tetragonal YB4 (yttrium tetraboride) [P4/mbm], (100) surface, 7.0-Å-thick slab by LDA (remark: doubtful) => electronic density of states near the Fermi level (within about 0.2 eV) 0.183 states/eV per atom
hexagonal Mn3Ir(10-10) surface [P63/mmc], 8.8-Å-thick slab by WC (remark: doubtful) => electronic density of states near the Fermi level (within about 0.2 eV) 0.982 states/eV per atom
orthorhombic Zr3RuW2Si3(010) surface [Amm2], 18.3-Å-thick slab by PBE => electronic density of states near the Fermi level (within about 0.2 eV) 0.682 states/eV per atom
trigonal Cr2CN(0001) surface [P-3m1], 8.1-Å-thick slab by PBE => electronic density of states near the Fermi level (within about 0.2 eV) 0.686 states/eV per atom, maximum local spin moment 0.000 Bohr magnetons
WMoSi4 [C2/m], (100) surface, 8.1 Å film by PBEsol => electronic density of states near the Fermi level (within about 0.2 eV) 0.537 states/eV per atom
Fe3Pt, (111) film, about 9 Å thick, with Cu for the outermost Fe by PW91 (remark: doubtful) => electronic density of states near the Fermi level (within about 0.2 eV) 0.925 states/eV per atom, spin polarisation of the electronic states near the Fermi level -58.91 %
Fe2P-type Pt2Ge(10-10) surface, 11.7-Å-thick slab by PBE => electronic density of states near the Fermi level (within about 0.2 eV) 0.304 states/eV per atom
orthorhombic ordered PtGe0.5Si0.5(100) surface [Pmn21], 7.3-Å-thick slab by PBEsol => electronic density of states near the Fermi level (within about 0.2 eV) 0.399 states/eV per atom
orthorhombic PtSi [Pnma], (001) surface, 5.9 Å film by RPBE => electronic density of states near the Fermi level (within about 0.2 eV) 0.514 states/eV per atom
body-centered cubic gold(110) surface, 11.5-Å-thick slab by PW91 => electronic density of states near the Fermi level (within about 0.2 eV) 0.306 states/eV per atom
rhombohedral Ti2NO [R-3m] by PBE => electronic density of states near the Fermi level (within about 0.2 eV) 0.406 states/eV per atom, mean Fermi velocity ⟨vF⟩ 5.328 10⁵ m/s
D022 tantalum trialuminide(100) surface [I4/mmm], 3.8-Å-thick slab by PBEsol (remark: doubtful) => electronic density of states near the Fermi level (within about 0.2 eV) 0.992 states/eV per atom
Pb, (0001) film, about 15 Å thick, with Ge for the outermost Pb by LDA => electronic density of states near the Fermi level (within about 0.2 eV) 0.549 states/eV per atom
rhombohedral WMo6(11-20) surface [R-3], 11.7-Å-thick slab by PBE => electronic density of states near the Fermi level (within about 0.2 eV) 0.717 states/eV per atom
hexagonal AgCuAl2(11-20) surface [P-6m2], 8.5-Å-thick slab by r2SCAN+SOC => electronic density of states near the Fermi level (within about 0.2 eV) 0.324 states/eV per atom
trigonal EuCd2As2(0001) surface [P-3m1], 14.2-Å-thick slab by PBEsol (remark: doubtful) => electronic density of states near the Fermi level (within about 0.2 eV) 0.301 states/eV per atom, spin polarisation of the electronic states near the Fermi level 89.22 %